PBEsol run on alpha-Al2O3, Cu_{i} diffusion, path: the lowest for long-range travel, charge +2 (remark: not checked against measurements) finished: diffusion barrier = 1.98 eV, migration volume (positive if pressure raises the barrier) = 4.4 Å³
PBEsol on r²SCAN geometries run on AlNi (space group #221), vacancy-mediated migration of Ru, on the Ni sublattice, in a pair with one Ni vacancy (remark: not checked against measurements; activation energies built on it missed their lab check) finished: 3D migration barrier = 3.44 eV, maximum saddle-point energy of the dopant-moving jumps, with the lowest dopant–vacancy pair as zero = 3.44 eV
r2SCAN run on ZrN (space group #225), Si_{i} diffusion (remark: not checked against measurements; a lower path may be missing) finished: 3D migration barrier = 3.00 eV, solution energy at the highest saddle point, relative to bulk Si = 10.06 eV, migration barrier for purely interstitial diffusion, without occupying a host lattice site = 1.38 eV
PBEsol run on adatom of aluminum on the Al–Ru-terminated (103) facet of Ru2Al3 in the Os2Al3 structure, without reconstruction, thermodynamically most stable termination (remark: the same calculation in r2SCAN missed its lab check on pure metals' adatoms; uses lower magnetic states in which it wasn't relaxed) finished: migration barrier along [010] = 0.82 eV, diffusion activation energy Q = E_f + Em along [010], stoichiometric crystal at 300 °C = 1.14 eV, migration barrier across [010] = 2.00 eV, diffusion activation energy Q = E_f + Em across [010], stoichiometric crystal at 300 °C = 2.32 eV
RPBE on r²SCAN geometries run on NbN (space group #187), vacancy-mediated migration of Ru, on the Nb sublattice, in a pair with one Nb vacancy (remark: not checked against measurements; activation energies built on it missed their lab check) finished: migration barrier within the (001) plane = 3.03 eV, upper limit on the migration energy for diffusion in all three dimensions = 3.88 eV, maximum saddle-point energy of the dopant-moving jumps, with the lowest dopant–vacancy pair as zero = 2.93 eV
r2SCAN run on diffusion of the N vacancy along the (11-21) twin boundary in WC-type TaN (remark: not checked against measurements) finished: migration barrier along [1-100] = 3.24 eV, migration barrier along [11-2-6] = 3.60 eV, migration barrier along the easiest direction, referenced to bulk = -1.07 eV, migration barrier in the easiest direction minus the bulk's, plus the segregation energy = -2.54 eV
r2SCAN run on hafnon (HfSiO4), As_{i} diffusion, path: the lowest for long-range travel along one line, charge -1 (remark: not checked against measurements) finished: diffusion barrier = 0.75 eV
r2SCAN run on diffusion of the Co vacancy along the coincidence interface of Si-terminated CoSi2(111) with N-terminated WC-type TaN(0001), matched at 7:12 surface cells, rotated by 10.9°, TaN strained by -2.2% and -2.2% (remark: this method missed its lab check; an idealized interface; a lower structure may exist; the clean interface may be only metastable) finished: migration barrier along [-101] = 1.59 eV, migration barrier along [1-21] = 1.59 eV, migration barrier along the easiest direction, referenced to bulk = -1.04 eV, migration barrier in the easiest direction minus the bulk's, plus the segregation energy = -2.31 eV
DD-r²SCAN run on diamond cubic Si, Si-vacancy-assisted migration of Si-site Ge, path: the lowest for long-range travel, charge 0 finished: diffusion barrier = 0.55 eV
r2SCAN run on β-Si3N4 (space group #176), Pt_{i} diffusion, path: the lowest for long-range travel along one line, charge 0 (remark: not checked against measurements) finished: diffusion barrier = 0.51 eV, migration volume (positive if pressure raises the barrier) = -0.2 Å³, slope of migration energy vs. tensile biaxial strain in the (001) plane = -25 meV/%, lower limit over orientations of the slope of hopping barrier versus tensile strain, uniaxial loading along [100] = -96 meV/%, (∂Em/∂ε)_max over orientations, uniaxial stress along [100], tension positive = 60 meV/%
r2SCAN run on sinoite (Si2N2O), B_{i} diffusion, path: the lowest for long-range travel within one plane, charge -1 (remark: not checked against measurements) finished: diffusion barrier = 3.40 eV, migration volume (positive if pressure raises the barrier) = -3.3 Å³, slope of migration energy vs. tensile biaxial strain in the (001) plane = 135 meV/%, strain derivative of the migration barrier for uniaxial stress along [100] (tensile strain positive) = 37 meV/%
RPBE run on the Mo adatom on Al-terminated C2/m Al8Mo3(001), ideal cut, lowest-energy termination, cell with β = 101° (remark: the same calculation in r2SCAN missed its lab check on pure metals' adatoms; uses lower magnetic states in which it wasn't relaxed) finished: migration barrier along [0-10] = 1.17 eV, diffusion activation energy Q = E_f + Em along [0-10], stoichiometric crystal at 300 °C = 1.82 eV
PBEsol on r²SCAN geometries run on ScAl3 (space group #221), vacancy-mediated migration of Cu, on the Al sublattice, in a pair with one Al vacancy (remark: not checked against measurements; activation energies built on it missed their lab check) finished: 3D migration barrier = 1.10 eV, maximum saddle-point energy of the dopant-moving jumps, with the lowest dopant–vacancy pair as zero = 1.10 eV
RPBE on r²SCAN geometries run on Ti2CN (space group #141), vacancy-mediated migration of Al, ordered alloy, substitutional on the Ti site, paired with a Ti vacancy (remark: not checked against measurements; activation energies built on it missed their lab check) finished: 3D migration barrier = 3.92 eV, maximum saddle-point energy of the dopant-moving jumps, with the lowest dopant–vacancy pair as zero = 2.33 eV
RPBE run on bcc W, W-vacancy-assisted migration of W-site Co, path: the lowest for long-range travel finished: diffusion barrier = 1.58 eV
PBEsol run on anatase TiO2, Cu_{i} diffusion, path: the lowest for long-range travel, charge +2 (remark: not checked against measurements) finished: diffusion barrier = 0.81 eV, migration volume (positive if pressure raises the barrier) = 1.3 Å³
HSE06 run on polar orthorhombic HfO2 (space group #29), Si_{i} diffusion, path: the lowest for long-range travel along one line, charge 0 (remark: not checked against measurements) finished: diffusion barrier = 1.36 eV
RPBE on r²SCAN geometries run on TaC (space group #225), vacancy-mediated migration of Ru, on the C sublattice, in a pair with one C vacancy (remark: not checked against measurements; activation energies built on it missed their lab check) finished: 3D migration barrier = 2.54 eV, maximum saddle-point energy of the dopant-moving jumps, with the lowest dopant–vacancy pair as zero = 1.33 eV
RPBE run on Al vacancy in the (210) surface of fcc Al, bulk-truncated surface, enlarged supercell with 180 sites (remark: the same calculation in r2SCAN missed its lab check on pure metals' adatoms; this ideal face wouldn't be stable in equilibrium) finished: migration barrier along [001] = 0.51 eV, migration barrier across [001] = 0.51 eV
PBEsol run on 4H-SiC, Si-vacancy-assisted migration of Si-site As, path: the lowest for long-range travel, charge +1 (remark: a change of spin could lower the barrier; not checked against measurements) finished: diffusion barrier = 6.34 eV
PBEsol run on diffusion of the Al self-interstitial along the Σ9 (221)[1-10] symmetric tilt grain boundary in CsCl-type RuAl (remark: not checked against measurements; a path might leave an antisite behind; may depend on the cell's width) finished: migration barrier along [1-10] = 2.63 eV
RPBE on r²SCAN geometries run on TiN (space group #225), vacancy-mediated migration of Co, on the N sublattice, in a pair with one N vacancy (remark: not checked against measurements; activation energies built on it missed their lab check) finished: 3D migration barrier = 2.29 eV, maximum saddle-point energy of the dopant-moving jumps, with the lowest dopant–vacancy pair as zero = 0.90 eV
PBEsol run on La vacancy on the Si-terminated (001) surface of ThSi2-type LaSi2, without reconstruction, thermodynamically most stable termination (remark: the same calculation in r2SCAN missed its lab check on pure metals' adatoms; its lowest form is 2 × Si vacancy plus Si on La's site plus Si adatom; a lower path may exist; this ideal face wouldn't be stable in equilibrium) finished: fast-axis migration energy (faster of two orthogonal surface axes) = 3.74 eV, saddle-point energy relative to the unreconstructed defect (along the faster of two perpendicular surface axes) = 0.63 eV, diffusion barrier along the slower of two orthogonal surface directions = 3.91 eV, migration barrier counted from the lowest metastable state on its path (along the slower of two perpendicular surface axes) = 3.85 eV, saddle-point energy relative to the unreconstructed defect (along the slower of two perpendicular surface axes) = 0.80 eV
PBEsol run on wurtzite ZnO, Zn-vacancy-assisted migration of Zn-site Ni, path: the lowest for long-range travel within one plane, charge -2 (remark: not checked against measurements) finished: diffusion barrier = 0.86 eV
PBEsol run on wurtzite GaN (space group P63mc), S migration by the interstitial mechanism, path: the lowest for long-range travel within one plane, charge 0 (remark: not checked against measurements) finished: diffusion barrier = 0.98 eV
RPBE run on AlZr3 (space group #221), Zr_{i} defect (remark: the same calculation in r2SCAN missed its lab check on diffusion in compounds; its lowest form is Zr on Al's site plus Al interstitial) finished: diffusion barrier = 0.79 eV, activation energy for diffusion (formation + migration), stoichiometric crystal at 300 °C = 4.76 eV, migration energy referenced to the lowest-energy metastable state on the migration path = 0.64 eV
PBEsol run on WAl5 (space group #182), V_{Al} defect (remark: the same calculation in r2SCAN missed its lab check on diffusion in compounds) finished: Em in the basal plane = 0.56 eV, activation enthalpy of diffusion perpendicular to c, ΔHf + ΔHm, at stoichiometry and 300 °C = 1.99 eV, migration energy Em (∥ c) = 0.75 eV, activation energy for diffusion along c (formation + migration), stoichiometric crystal at 300 °C = 2.18 eV
r2SCAN run on WSi2 (space group #139), Au_{i} diffusion (remark: not checked against measurements) finished: migration barrier within the (001) plane = 1.57 eV, upper limit on the migration energy for diffusion in all three dimensions = 3.63 eV
r2SCAN run on m-ZrO2, Mg_{i} diffusion, path: the lowest for long-range travel, charge +2 (remark: not checked against measurements) finished: diffusion barrier = 2.55 eV
optB86b-vdW on r²SCAN geometries run on TiSi2 (space group #70), vacancy-mediated migration of Ni, Ti-site substitutional–vacancy pair, vacancy also on the Ti site, a shortest and c longest axis (remark: not checked against measurements; an upper bound; may be too low, as another hop didn't converge; activation energies built on it missed their lab check) finished: migration energy along [110] = 3.95 eV, maximum saddle-point energy of the dopant-moving jumps, with the lowest dopant–vacancy pair as zero = 2.87 eV
optB86b-vdW on r²SCAN geometries run on CoSi2 (space group #225), Au_{i} diffusion (remark: not checked against measurements; a lower, disordered structure isn't counted) finished: 3D migration barrier = 2.92 eV, solution energy at the highest saddle point, relative to bulk Au = 4.46 eV
r2SCAN run on the Al adatom on Al-terminated Cmmm Al2Ti(001), ideal cut, lowest-energy termination, with the a axis shorter than b (remark: this method missed its lab check on pure metals' adatoms; this ideal face wouldn't be stable in equilibrium) finished: migration barrier along [100] = 0.61 eV, barrier height for diffusion in the [100] direction (lowest metastable state on the path taken as zero) = 0.13 eV, migration barrier across [100] = 1.08 eV